According to r²SCAN, hexagonal AlC<sub>2</sub>GeZr<sub>4</sub> (P-6m2, no. 187) has an E<sub>f</sub> of -0.82 eV/atom.
According to r²SCAN, tetragonal HfMn<sub>2</sub>Nb (I4/mmm, no. 139) has an absolute value of the nuclear quadrupole coupling constant of niobium of 19.8 MHz, a frequency of the uppermost Nb NQR line of 3.29 MHz, a principal component of the electric field gradient at the manganese site of -1.33 ×10²¹ V/m², a quadrupole asymmetry parameter for manganese of 0.00, an absolute value of the nuclear quadrupole coupling constant of manganese of 10.6 MHz and a frequency of the uppermost Mn NQR line of 3.19 MHz.
According to r²SCAN, monoclinic C<sub>3</sub>S<sub>6</sub>ScTa<sub>6</sub> (C2/m, no. 12) has a K<sub>0</sub> of 126 GPa.
At the r²SCAN level, Ta3Nb7 (C2/m) shows a worst-axis resistivity scaling figure of merit ρ<sub>0</sub> × λ of 5.36 ×10⁻¹⁶ Ω m².
According to r2SCAN+rVV10, monoclinic GeO<sub>6</sub>Pd<sub>2</sub> (C2/m, no. 12) has an E<sub>f</sub> of -0.90 eV/atom.
According to r²SCAN, monoclinic Cu<sub>4</sub>GePd (C2/m, no. 12) has a Pd 4d electron count per atom (filled states) of 9.4, a normalized first moment of the occupied Pd 4d projected density of states about E<sub>F</sub> of -3.50 eV, a Cu 3d electron count per atom (filled states) of 9.8, a normalized first moment of the occupied Cu 3d projected density of states about E<sub>F</sub> of -3.12 eV, a Ge 4s electron count per atom (filled states) of 1.5 and a normalized first moment of the occupied Ge 4s projected density of states about E<sub>F</sub> of -9.29 eV.
At the r2SCAN+rVV10 level, rhombohedral AgCl<sub>8</sub>Ga<sub>2</sub>Tl (R-3, no. 148) shows an E_above_hull of 0.0 meV/atom, a cohesive energy (E<sub>coh</sub>) of 3.14 eV/atom, a mass per unit volume of 3.99 g cm⁻³ and a formation energy E<sub>f</sub> calculated with spin–orbit coupling (SOC) of -1.281 eV/atom.
According to r2SCAN+U, tetragonal FeO<sub>6</sub>Sb<sub>2</sub> (P4<sub>2</sub>/mnm, no. 136) has a principal component of the electric field gradient at the iron site of 17.7 ×10²¹ V/m², a quadrupole asymmetry parameter for iron of 0.10, a principal component of the electric field gradient at the antimony site of 3.18 ×10²¹ V/m², a quadrupole asymmetry parameter for antimony of 0.95, an absolute value of the nuclear quadrupole coupling constant of antimony of 41.7 MHz and a frequency of the uppermost Sb NQR line of 11.1 MHz.